- trigonal WNbC [No. 156]: PBEsol elastic Debye temperature θD 511.7 K
- monoclinic Ti₃Zr₃C₄ [No. 5]: PBEsol elastic Debye temperature θD 529.0 K
- tetragonal CuAu₄ [No. 139]: PBEsol elastic Debye temperature θD 169.2 K
- tetragonal IrLiK₂Cl₆ [No. 87]: HSE12s elastic Debye temperature θD 195.2 K